Simulation summary

Si46N32C26H28 model of a-SiCN:H at 21 at% H, reaction Si-H + HBr → Si-Br + H2 of one molecule with one Si-H bond, at one 1.5 Å bond picked as typical, with the attacked Si bonded to H at 1.50, C at 1.82, C at 1.84 and C at 1.88 Å, and the leaving H to 1 Si, in the product by r²SCAN+rVV10 (remark: the glass is a bond-switching model) -> Bader charge of the attacked Si 2.74 e, Bader charge of the molecule's Br -0.70 e
amorphous In-Ga-Zn oxide (In:Ga:Zn = 3:1:1), In atom (bonded to 5 O; 3.66 Å from the defect) at an O vacancy with one H 3.4 Å away (charge -1; as H on metal; the missing O was bonded to 2 In, 1 Ga and 1 Zn; the metals nearest to the vacant site are In at 1.9 Å, In at 1.9 Å, In at 2.5 Å, Zn at 2.5 Å and Ga at 3.3 Å) by DFT-r2SCAN (remark: such values missed their lab check, which had only other elements; a learned potential made the glass; metals trap two of the electrons, and in HSE06 such forms are almost never as stable as charge +1) -> quadrupole coupling C_Q of ¹¹⁵In 317 MHz, field-gradient asymmetry η 0.39
third saddle point along the neutral hydrolysis path of the Ge-Si bond of Ge(SiH3)(OH)F-SiH3 (cluster model for SiGe) in water, 3 further explicit waters, in pure water, associative path; at this point: 2 H transfers by ωB97M-V/SMD//B3LYP-D4 -> intrinsic atomic orbital charge on the central Ge 1.37 e, intrinsic atomic orbital charge on the leaving Si -0.07 e
monoclinic HfO2 (P21/c), Tc on Hf's site, charge -1, spin 1, about C1 symmetry, nucleus: Tc with 6 O at 2.00 to 2.23 Å, part of the defect and with the most spin by PBEsol on HSE06 geometries (remark: transition-metal guests' couplings missed their lab check; the orbital term is left out, and may be large) -> isotropic ⁹⁹Tc hyperfine coupling a -232 MHz, axial ⁹⁹Tc hyperfine coupling b (A∥ = a + 2b) 73.6 MHz